Calculated properties

AgAl [Cmmm, orthorhombic] was studied in r2SCAN meta-GGA, where its maximum first-shell bond length around silver equals 2.906 Å. Within DFT (PBEsol), AgMnO<sub>2</sub> [Cmcm, orthorhombic] (biaxial ε<sub>∥</sub> = +2%, (001) plane) is found to have a maximum first-shell bond length around silver of 2.068 Å and an out-of-plane strain normal to (001) of -1.141 %.